Simulation summary

According to LAK on r²SCAN geometries, a Ga atom (bonded to 4 O; 2.96 Å from the defect) at an O vacancy holding one H (charge -1; as H on metal; the missing O was bonded to 3 In and 1 Ga; nearest metals In at 1.6 Å, In at 1.8 Å, In at 2.2 Å, Zn at 3.5 Å and Ga at 3.6 Å) in glassy InGaZnO4 (remark: such values missed their lab check; a learned potential made the glass; metals trap two of the electrons, and in HSE06 such forms are almost never as stable as charge +1) has a ⁷¹Ga quadrupolar coupling constant C_Q of 21.2 MHz.